First-principles data

Cr1 I3 in P-31m, #162, neutral Cr vacancy (V$_{\mathrm{Cr}}$), in the chromium-rich limit, using a cell of 24 atoms | r2SCAN+D3(BJ) | defect formation enthalpy ΔH$_f$ 4.37 eV
Fe4 Mn1 Ti1 in F-43m, #216, Nb substituting for Ti (Nb$_{\mathrm{Ti}}$), substituted fraction x = 1/4 | DFT-r2SCAN (remark: doubtful) | electronic DOS in a window of about ±0.4 eV centered on the Fermi energy 0.582 states/eV per atom | spin polarization around the Fermi energy -8.67 % | total magnetization of the cell 46.38 μB | largest local spin magnetic moment μ$_{spin}$ 3.659 μB